Calculated properties

Zr2AuZn (space group P4/mmm) by PBEsol → formation energy per atom -0.4 eV atom⁻¹
CsRbSn4Br10 (space group I422) by HSE06 → volume 36 A^3/atom
PbBiO2F (001) (space group P2_1/m), 14.4-Å-thick slab by HISS (remark: doubtful: it includes the strain energy of another functional's geometry) → surface energy γ 0.4 J m-2
Hf4C2SiGe (space group P-6m2), neutral Ge-on-C antisite, 32-atom cell, from the pure elements by r2SCAN → defect formation energy 3.8 eV
ZrNb2Mo (space group P4/mmm) by r2SCAN → cell parameter a 3.250 angstrom, unit-cell parameter c 7.015 angstrom, ρ 8.358 g/cc, average nearest-neighbor distance ⟨dNN⟩ 2.833 angstrom, separation of the closest pair of atoms 2.771 angstrom
SrMgZn2Ge2 (11-20) (space group P-3m1), 8.6-Å-thick slab by HSE12s → IP 3.4 eV
V8Au (110) (space group I4/mmm), 12.5-Å-thick slab by r2SCAN+SOC → density of states within about 0.2 eV of the Fermi energy 1.246 states/eV per atom
ordered Hf0.8Ti0.2C (100) (space group I4/m), 10.8-Å-thick slab by SG4 → theoretical band gap 0.0 eV
ordered InP0.5Sb0.5 (space group P2_1/m) by BEEF-vdW → density of states within about 0.2 eV of the Fermi energy 0.394 states/eV per atom
In6Ga6As11P (space group Amm2) by r2SCAN → hole conductivity effective mass (directional harmonic mean) 0.112 mₑ, Hill shear modulus 25.66 GPa, Young's modulus E in the Hill approximation 67.31 GPa, ΔH_mix relative to InGaP2 (Cmmm) and InGaAs2 (Cmmm) 1.644 meV per atom, VRH Poisson's ratio 0.312, Vickers hardness HV from an empirical formula 3.874 GPa
Pt5Cu6Zn (space group Immm) by PBEsol → elastic Debye temperature θD 299.4 K
hexagonal Na3P (space group P63/mmc), neutral Na vacancy (9-fold site), 24-atom cell by r2SCAN → average outward displacement of the defect's nearest neighbors -0.271 angstrom, maximum displacement of a host atom from its unrelaxed position 0.452 angstrom
NaCuZrTe3 (space group Pnma), antimony at the tellurium position (SbTe) (next to 2 Na and 3 Zr), 1/24 substitution by PBEsol → theoretical energy gap between occupied and unoccupied states 0.000 eV
IrRhNi2 (100) (space group I-4m2), 5.4-Å-thick slab by r2SCAN → work function Φ 5.2 eV
CaCu11Si (space group P-1), neutral Si-on-Cu antisite (next to 8 Cu and 2 Si), 26-atom cell by LDA → density of states within about 0.4 eV of the Fermi energy 0.324 states/eV per atom
Sc2CoGa (110) (space group Fm-3m), 4.5-Å-thick slab by PBEsol (remark: not the ground state) → magnetic moment per atom 0.0 μB/atom
ordered W0.5Mo0.5C (100) (space group Imm2), 5.8-Å-thick slab by r2SCAN → density of states within about 0.2 eV of the Fermi energy 0.511 states/eV per atom
ordered Ba0.5Ca0.5S (11-20) (space group P6_3/mmc), 10.4-Å-thick slab by LDA (remark: doubtful: it includes the strain energy of another functional's geometry) → surface energy γ 0.8 J m-2
Ge2O3, Se substituting for O in a sheet, 1 in 18 by revTPSS (remark: doubtful: it includes the strain energy of another functional's geometry) → ΔE_sub 3.0 eV
Nb6PtGa (space group I4/mmm), (100) surface, 11.9 Å film by HSE12s → density of states within about 0.2 eV of the Fermi energy 0.802 states/eV per atom
RuIr2Co2 (space group P-3m1) by OFR2 → density of states within about 0.2 eV of the Fermi energy 0.897 states/eV per atom, DOS spin polarization near EF -11.61 %, max. atomic spin moment ms 1.732 μ_B
ZrTiAs2 (space group P-3m1), (11-20) surface, 5.5 Å film by SG4 → density of states within about 0.2 eV of the Fermi energy 0.584 states/eV per atom
Hf3C2N (10-10) (space group P-3m1), 11.2-Å-thick slab by r2SCAN+SOC (remark: doubtful: it includes the strain energy of another functional's geometry) → surface energy γ 4.1 J m-2
Y3RhPd2Sn3 (space group P31m), bismuth at the tin position (BiSn), 1/9 substitution by r2SCAN → ΔE_sub 0.4 eV
ScMnFe2C (space group P4/mmm), silicon at the carbon position (SiC), 1/8 substitution by PBEsol → density of states within about 0.4 eV of the Fermi energy 0.983 states/eV per atom, max. atomic spin moment ms 1.603 μ_B
Y3Cu4Si2 (110) (space group C2/m), 7.6-Å-thick slab by r2SCAN+SOC → surface energy γ 1.7 J m-2
NaLiBe2P2 (11-20) (space group P-3m1), 9.1-Å-thick slab by PBEsol → IP 4.6 eV
MgNbCo2, (110) film, about 9 Å thick by optB86b-vdW → density of states within about 0.2 eV of the Fermi energy 0.621 states/eV per atom, max. atomic spin moment ms 0.010 μ_B
MgCdSSe (100) (space group Pmn2_1), 4.2-Å-thick slab by r2SCAN → CBM depth below vacuum 3.3 eV
Cs2CrF6 (110) (space group Fm-3m), 9.4-Å-thick slab by N12-SX → IP 8.4 eV
LaYBC2 (space group I4mm) by PBEsol → formation energy per atom -0.4 eV atom⁻¹
ordered MoTe1.25S0.75 (space group Cm) by SG4 (remark: doubtful: it includes the strain energy of another functional's geometry) → formation energy per atom -0.5 eV atom⁻¹